Simulation summary

Formula & Method & Remark & Result \\
\hline
Ti(CH3)Cl3* + SiCl3* → Ti(CH3)Cl2* + SiCl4* on C54-TiSi2(111) (Si termination) & harmonic transition-state theory on RPBE//rev-vdW-DF2 & a pose that displaces a surface atom is lower; only an estimate, as no saddle converged & base-10 logarithm of the per-site reverse rate constant in s⁻¹ at 300 °C and unit coverages 3.3 \\
the reaction SiF2(CH3)2* → SiF(CH3)2* + F* on Mo(110) & harmonic transition-state theory on RPBE//rev-vdW-DF2 & - & base-10 logarithm of the per-site reverse rate constant in s⁻¹ at 300 °C and unit coverages 2.2; reactive sticking coefficient at 300 °C (log10) -15.9 \\
SiClI2* dissociation to SiClI* + I* on Si-terminated PtSi(011) (cell axes ordered b < a < c) & harmonic transition-state theory on RPBE//rev-vdW-DF2 & further bonds break past the saddle & base-10 logarithm of the per-site reverse rate constant in s⁻¹ at 300 °C and unit coverages 9.2 \\
CH3F* dissociation to CH3* + F* at the (0001) surface of ruthenium & harmonic transition-state theory on RPBE//rev-vdW-DF2 & - & base-10 logarithm of the per-site reverse rate constant in s⁻¹ at 300 °C and unit coverages -7.3; reactive sticking coefficient at 300 °C (log10) -16.6 \\
B2* → 2 B* on the Al-terminated (110) surface of Al3Ti & harmonic transition-state theory on rev-vdW-DF2 & this method missed its lab check on barriers; the surface itself rearranges; the saddle has no imaginary mode on a rigid slab; a lower path, on which other bonds change too, may exist & base-10 logarithm of the per-site reverse rate constant in s⁻¹ at 300 °C and unit coverages 9.5 \\
the reaction MoCp2(NH)* + H* → MoCp(NH)* + CpH* on Mo/N-terminated β-Mo2N(001) & harmonic transition-state theory on rev-vdW-DF2 & this method missed its lab check on barriers; a lower path, on which other bonds change too, may exist & base-10 logarithm of the per-site reverse rate constant in s⁻¹ at 300 °C and unit coverages -5.8 \\
RhCl(PF3)2* + Al* -> Rh(PF3)2* + AlCl* on Rh (211) & harmonic transition-state theory on optB88-vdW//rev-vdW-DF2 & the same calculation in rev-vdW-DF2 missed its lab check on barriers; the barrier may be far too high, as the path may not begin at the reactant's lowest pose; only an estimate, as no saddle converged & base-10 logarithm of the per-site reverse rate constant in s⁻¹ at 300 °C and unit coverages 4.0 \\
reaction HI* + O* → OH* + I* on Si-terminated hexagonal MoSi2(10-11) & harmonic transition-state theory on optB88-vdW//rev-vdW-DF2 & the same calculation in rev-vdW-DF2 missed its lab check on barriers; the surface itself rearranges & base-10 logarithm of the per-site reverse rate constant in s⁻¹ at 300 °C and unit coverages 1.8 \\
CH2OH* dissociation to CH2* + OH* on TaSi2(10-12)-Si & harmonic transition-state theory on rev-vdW-DF2 & this method missed its lab check on barriers; the surface itself rearranges & base-10 logarithm of the per-site reverse rate constant in s⁻¹ at 300 °C and unit coverages -4.3 \\
SiSiSi* dissociation to Si2* + Si* at the (211) surface of iridium & harmonic transition-state theory on rev-vdW-DF2 & this method missed its lab check on barriers; the barrier may be too low, as DFT didn't follow the whole path & base-10 logarithm of the per-site reverse rate constant in s⁻¹ at 300 °C and unit coverages 12.8 \\
decomposition of adsorbed SiClN(CH3)2 to adsorbed N(CH3)2 and adsorbed SiCl on Ni/Si-terminated NiSi(111) & harmonic transition-state theory on r2SCAN+rVV10//rev-vdW-DF2 & the same calculation in rev-vdW-DF2 missed its lab check on barriers; the saddle has no imaginary mode on a rigid slab; the barrier may be too low, as DFT didn't follow the whole path & base-10 logarithm of the per-site reverse rate constant in s⁻¹ at 300 °C and unit coverages 4.5 \\
the reaction Al(N(CH3)2)2* + TiI4* → Al(N(CH3)2)2I* + TiI3* on Al-terminated γ-TiAl(110) & harmonic transition-state theory on RPBE//rev-vdW-DF2 & may include the slab's own magnetism; the program warned about an electronic state; close to its periodic image, so may depend on the cell's size & base-10 logarithm of the per-site reverse rate constant in s⁻¹ at 300 °C and unit coverages 5.2 \\